According to r2SCAN, the GdPtZn₂(001) surface in Cmcm, No. 63 has a surface energy per unit area of 1.21 J m-2.
According to r2SCAN, RhCuGa2 in Fm-3m has a compression modulus of 164 GPa.
According to r2SCAN, ZrCuGa2 in P4/mmm has a formation energy of -0.47 eV atom⁻¹.
At the r2SCAN level, the Zr₃GaO(130) surface in Cmcm, No. 63 shows a surface energy per unit area of 1.57 J m-2.
At the optB86b-vdW level, α-Na₂MgPb shows a formation energy of -0.17 eV atom⁻¹.
At the band alignment in G0W0 (on r2SCAN's bands) level, the pyrochlore Lu₂Sn₂O₇(110) surface (remark: a learned potential puts a cut that couldn't be used 0.45 J/m² lower) shows an IP (G0W0) of 7.46 eV and a depth of the G0W0 conduction band minimum below the vacuum level at the most stable surface of 2.43 eV.
At the the study of a molecule's splitting in DFT (r2SCAN, on a path from the gas that only a learned potential relaxed) level, the Sc₂Co₅B₄(100) surface in Pbam, No. 55 (remark: on (100)) shows a dissociative adsorption barrier of gas-phase H₂ (r2SCAN) of 0 eV.
At the LDA level, CoSbSe in P2/m, No. 10 shows a V/N of 17.8 Å^3/atom.
According to r2SCAN+U, Li₁₂Fe₄TaO₃(HPO₄)₃(PO₄)₄(OH) in P1, No. 1 has a formation energy of -2.33 eV atom⁻¹.
According to r2SCAN+rVV10, the (001) surface of YPSe4 in P-1 has a valence band maximum below the vacuum level of 6.17 eV.
At the r2SCAN level, DyIr3B2 in P6/mmm (remark: 4f moments left out) shows a net magnetization of 0.00 μB/atom.
At the r2SCAN+rVV10 level, BaCaPb in Pnma, No. 62 shows a volumetric mass density of 5.57 g/cm³, a decomposition energy ΔEd (compound minus competing phases) of -53 meV/atom and a crystal binding energy relative to isolated atoms of 3.30 eV atom⁻¹.
At the r2SCAN level, CsHgBr₂Cl in P4/mmm, No. 123 shows a G of 12 GPa and a Young's modulus of elasticity of 31 GPa.
According to r2SCAN+rVV10, the KEuAsSe₃(111) surface in P2₁/c, No. 14 has a surface energy per unit area of 0.38 J m-2.
According to r2SCAN, NdRh₂As in Cmcm, No. 63 has a compression modulus of 145 GPa.
According to r2SCAN, the ZnNiF₆(011̄2) surface in R3̄, No. 148 (spin polarization neglected) has a valence band maximum below the vacuum level of 9.94 eV.
According to r2SCAN, Ca₂Al₃Ge in Cm, No. 8 has a formation energy of -0.39 eV atom⁻¹.
At the r2SCAN level, NbNiOs in P6₃/mmc, No. 194 shows a formation energy of -0.30 eV atom⁻¹.
According to r2SCAN, Li₄Ag₄In in P3̄m1, No. 164 has a G of 14 GPa and a Young's modulus of elasticity of 39 GPa.
At the r2SCAN level, the C interstitial in SrGe₄O₉ in P321, No. 150 shows a relaxation volume Ω_rel of an interstitial carbon atom of 12.0 Å^3 and a net spin moment change of the simulation cell after inserting one carbon atom of 0.00 μ_B.
At the HSE06 level, CaThN₂ in R3̄m, No. 166 shows a HSE06 Fermi surface complexity factor for electrons of 4, a smallest principal electron effective mass (HSE06) of 0.40 m_e, a largest principal electron effective mass (HSE06) of 0.48 m_e, an assured electron complexity factor (HSE06) of 4, an assured electron DOS mass mde calculated with the HSE06 hybrid functional of 1.13 m_e and a min[E_CB2(k) − E_CB1(k)] for k near the CBM (HSE06, up to 5 eV) of 3.01 eV.
According to r2SCAN, the Nb₃WMo(201̄) surface in C2/m, No. 12 has an adsorption energy of the undissociated H₂ molecule with the r²SCAN meta-GGA of -0.30 eV.
At the the study of a defect (r2SCAN, against HSE06's band edges) level, the H interstitial in Sr₂SnO₄ in Cmce, No. 64 shows a defect formation energy for a midgap Fermi level, minimized over the allowed atomic chemical potentials of 0.47 eV.
At the the study of a defect (r2SCAN, against HSE06's band edges) level, the Mg interstitial in monoclinic PdSe₂ shows a defect formation energy for a midgap Fermi level, minimized over the allowed atomic chemical potentials of 1.31 eV and a midgap interstitial formation energy E_form relative to the elemental phase of -1.45 eV.
At the r2SCAN+rVV10 level, Na2Th3Te6 in C2/m shows a volumetric mass density of 6.61 g/cm³, a crystal binding energy relative to isolated atoms of 4.62 eV atom⁻¹ and a density of states at the Fermi level of 0.635 per eV per atom.
According to r2SCAN+D4, Ho₃AlC₃ in Pmma, No. 51 has a formation energy of -0.55 eV atom⁻¹.
According to r2SCAN+U, Ga7Ti8SbF48 in P-1 (remark: the magnetic order is undecided) has a net magnetization of 0.12 μB/atom.
At the the study of doping limits (r2SCAN, against HSE06's band edges) level, CuCdGaS₃ in I4̄2d, No. 122 shows a VBM-referenced Fermi energy at the hole-doping limit of 0.33 eV, an n-type doping limit (E_CBM − EF) of 0.36 eV and a doping limit (lesser of n-type and p-type) of 0.33 eV.
According to the study of doping limits (r2SCAN, against HSE06's band edges), HgGaSbTe in R3m, No. 160 has an n-type doping limit (E_CBM − EF) of -0.39 eV, a VBM-referenced Fermi energy at the hole-doping limit of 0.17 eV and a doping limit (lesser of n-type and p-type) of -0.39 eV.
According to the study of a defect (r2SCAN+rVV10, against HSE06's band edges), the O interstitial in RbNa₂Bi in Pmmn, No. 59 has a defect formation energy for a midgap Fermi level, minimized over the allowed atomic chemical potentials of 0.67 eV and a midgap interstitial formation energy E_form relative to the elemental phase of -2.44 eV.
According to r2SCAN, Cu₂ZnSnTe₂Se₂ in P1, No. 1 has a G of 26 GPa and a Young's modulus of elasticity of 67 GPa.
According to QSGW with the vertex, Ca3TeO6 in P21/c has a fundamental gap from vertex-corrected quasiparticle self-consistent GW of 7.49 eV and a vertex-corrected QSGW direct band gap of 7.81 eV.